Calculated properties

According to HSE06+D3, AlGaSeS₂ (#44) has a calculated minimum vertical gap between the valence and conduction bands of 3.67 eV, a theoretical density of 3.41 g/cm3 and an E_hull (compound itself excluded from the hull) of 72 meV per atom.

At the r²SCAN+rVV10 level, SnBaP₂Se₆ (#4) shows a V/N of 27.5 A^3/atom.